Calculated properties

crystal	case	functional	remark	result
sphalerite (SZn)	Hᵢ-Na_Zn, defect charge 0, point group C3v	PBEsol at r²SCAN's lattice	-	H–S bond length at the defect (64-site supercell, single k-point) 1.367 Å; ⟨d(Na–S)⟩ (defect Na, 3 neighbors, 64-site cell, 1 k-point) 2.527 Å
F-43m phase of InAs with S-for-As substitution at 6.25% of the As positions (doping level 1.1×10²¹ cm⁻³)	without spin-orbit coupling, r2SCAN+rVV10 cell size and shape kept as before doping, periodically spaced neutral dopants	HSE06 on r²SCAN geometries	not checked against measurements	electron–dopant scattering potential (rms matrix element × cell volume) for states 1.03 Å⁻¹ apart and 1.19 eV from the band edge 54 eV Å³
model SiOCH: methylated a-SiO₂, 2.8 Si-CH₃ nm⁻², 1.4 OH nm⁻²	reaction OH* + tBuCOOH → O2CtBu* + H2O (tBuCOOH = pivalic acid), 1.45 nm² supercell, gas pressure 10 Pa	transition-state theory on ωB97M-V//r²SCAN+rVV10	r2SCAN+rVV10 missed its lab check on sticking probabilities; one patch of a glass that a learned potential made; the slab may have a lower form	Arrhenius activation energy for reaction from the adsorbed state (250 °C) 1.00 eV; log10 of the surface reaction rate constant relative to the adsorbed state, k in s⁻¹, T = 250 °C 2.4; decadic logarithm of the reverse reaction rate constant, k in s⁻¹, at 250 °C 7.6; log10 γ (γ = reaction probability per collision) at 250 °C -7.4
2-atom Sn cluster on bare NiSi(010), in the setting Pnma, whose b is the shortest axis	lowest energy found, reactions with the surface allowed	r²SCAN+rVV10	may include a change of the surface itself; it reacts with the surface, and a lower structure may well be missing; the thin slab distorts; the surface is metastable, as it has a lower form	closest Sn···Sn contact within the cluster 3.62 Å; d_min(Ni_surf) 2.58 Å; total Bader charge of the cluster 0.75 e; sum of the Hirshfeld spin moments of the cluster atoms 0.0 μ_B; E_adh, frozen free-cluster reference (positive = bound) 7.34 eV